Simulation summary

SrAgCrTe3 [P21/m, No. 11] | DFT-PBEsol | average volume per atom 26.0 Å^3/atom
MgScTiS4 [Imma, No. 74] | DFT-r2SCAN | a-axis lattice constant 7.375 angstrom | cell parameter along the b axis 7.489 angstrom | length of lattice vector c 10.54 angstrom